First-principles data

crystal  system  functional  remark  result
NH2/NH-terminated amorphous Si3N4 (4.3 NH2/nm², 4.3 NH/nm²)  reaction [C2H3O2]* + RuCpEt(CO)2 → [C2H3O2]Ru(C5H5)Et(CO)* + CO (RuCpEt(CO)2 = dicarbonyl(cyclopentadienyl)(ethyl)ruthenium) at a full inhibitor layer of acetic acid (bound by AcOH + NH2* → C2H3O2* + NH3; 4.3 per nm²), less one molecule per cell,, A = 1.16 nm², P = 10 Pa  transition-state theory on optB88-vdW//r²SCAN+rVV10  not checked against measurements; an unconfirmed saddle; its edge-sharing tetrahedra may be unusually reactive; one patch of a glass that a learned potential made; the slab has a lower form; with estimated vibrations  log10 of the net rate per site in s⁻¹, ignoring competing reactions (150 °C) -21.5; log10 of the net rate per site in s⁻¹, ignoring competing reactions (250 °C) -17.9; log10 of the net rate per site in s⁻¹, ignoring competing reactions (350 °C) -15.5
Ge-alloyed polar Pca2₁ ZrO2 with Ge on 9.38% of cation sites  fully relaxed Zr29Ge3O64 supercell, one special quasi-random structure  HSE  the polar phase is strongly distorted  mean static permittivity (at fixed strain) 31.8; static permittivity along the long axis a (at fixed strain) 20.1; static permittivity along b (at fixed strain) 34.1; static permittivity along the polar axis c (at fixed strain) 41.1
neutral Si atom interacting with a neutral W atom in vacuum  lowest-energy state found, zero impact parameter, as a function of c.m. collision energy  scalar-relativistic LDA  not checked against measurements  distance of closest approach (at 300 eV) 0.792 Å; distance of closest approach (at 1000 eV) 0.561 Å; distance of closest approach (at 3000 eV) 0.3929 Å
the aqueous cleavage of the Ge-H bond of Ge(SiH3)(OH)2-H (a cluster model of SiGe) by OH⁻  3 further explicit waters, etchant at 1 mol/L, associative path  LC-ωPBE-D3(BJ)/SMD//B3LYP-D4  this method missed its lab check; the change with temperature is unreliable; ωB97M-V's barriers for Ge and SiGe are far above those from measured etch rates  log10 of the Eyring rate per bond in s⁻¹ (80 °C, 1 mol/L of etchant) -3.0